rhombohedral Zr7C2 (R-3m) (spin polarization neglected) was studied in r2SCAN meta-GGA, where its volume per atom equals 19.5 A^3/atom.

Within r2SCAN+U, rhombohedral NiGaO3 (R3c) is found to have a magnetization M of 0.20 μB per atom.

Within r2SCAN+rVV10, Ta2Bi2O (P4/nmm) is found to have a heat of formation of -0.46 eV/atom.

trigonal Mg6Mo2O9 (P-31m) (transition: Néel) was studied in HSE06 fit to orders, Monte Carlo, where its Néel temperature from HSE06 energy mapping equals 780 K.